First-principles data

| formula | space group | system | theory | result | expt. |
|---|---|---|---|---|---|
| zinc-blende ZnTe | - | Hf dopant on a Zn site (HfZn), Hf doping level: 6.25% | r²SCAN | unit-cell parameter a 6.149 angstrom; mean dopant-site bond length (CN = 4) 2.799 angstrom; volume change per atom 1.715 % | - |
| SrS2 | C2/c | - | r²SCAN | unit-cell parameter a 9.083 angstrom; b 4.561 angstrom; c 8.476 angstrom | - |
| CuTe2Se2 | P-1 | - | PBEsol | unit-cell parameter a 5.189 angstrom; b 6.221 angstrom; c 8.597 angstrom | - |
| TiHf2NbO8 | Pmm2 | - | PBEsol | unit-cell parameter a 3.890 angstrom; b 3.992 angstrom; c 9.891 angstrom | - |
| Ir3Rh5 | Pmm2 | - | r²SCAN | unit-cell parameter a 2.698 angstrom; b 5.400 angstrom; c 7.633 angstrom | - |
| AgSn2Sb | R-3m | Pb substituting for Sn, 1 in 14 | r²SCAN | unit-cell parameter a 4.259 angstrom; c 20.13 angstrom; mean dopant-site bond length (CN = 6) 3.076 angstrom; volume change per atom 0.662 % | - |
| Hf3ZrS7Te | P3m1 | As substituting for S (site 4 of 7), 1 in 28 | r2SCAN+D3(BJ) | unit-cell parameter a 3.670 angstrom; c 24.02 angstrom; mean dopant-site bond length (CN = 3) 2.666 angstrom; volume change per atom -0.222 % | - |
| zinc-blende InSb | - | W dopant on an In site (WIn), substitution level 1/16 | r²SCAN | unit-cell parameter a 6.541 angstrom; mean dopant-site bond length (CN = 4) 2.650 angstrom; volume change per atom -0.714 % | - |
| Al8Si | I4/mmm | Cd dopant on an Al site (CdAl) (next to 10 Al and 2 Si), substitution level 1/64 | r²SCAN | unit-cell parameter a 8.472 angstrom; c 3.952 angstrom; mean dopant-site bond length (CN = 12) 2.884 angstrom; volume change per atom 0.694 % | - |
| Cr3Ta2NbC6 | P3m1 | - | PBEsol | unit-cell parameter a 3.063 angstrom; c 14.34 angstrom | - |
| half-Heusler TiPtGe | - | Pb dopant on a Ge site (PbGe), substitution level 1/8 | r²SCAN | unit-cell parameter a 5.992 angstrom; mean dopant-site bond length (CN = 4) 2.687 angstrom; volume change per atom 2.284 % | - |
| Ba11CaSi24 | R-3m | - | r²SCAN | unit-cell parameter a 14.29 angstrom; c 15.17 angstrom | - |
| Mg3Y3CuSi2 | P-62m | Lu dopant on an Y site (LuY), substitution level 1/9 | r²SCAN | unit-cell parameter a 7.172 angstrom; c 4.260 angstrom; mean dopant-site bond length (CN = 15) 3.317 angstrom; volume change per atom -0.666 % | - |
| Sc3P2 | Pnma | Sb substituting for P (7-fold site), 1 in 16 | r²SCAN | unit-cell parameter a 6.989 angstrom; b 3.790 angstrom; c 14.53 angstrom; mean dopant-site bond length (CN = 7) 2.826 angstrom; volume change per atom 1.828 % | - |
| τ-MnAl | - | - | r²SCAN | unit-cell parameter a 2.722 angstrom; c 3.619 angstrom | a = 2.77, c = 3.54 Å (τ, tetragonally distorted CsCl type) |
| AgAlSSe | I2_12_12_1 | Pb dopant on an Al site (PbAl), substitution level 1/8 | r²SCAN | unit-cell parameter a 5.765 angstrom; b 5.992 angstrom; c 10.89 angstrom; mean dopant-site bond length (CN = 4) 2.727 angstrom; volume change per atom 3.056 % | - |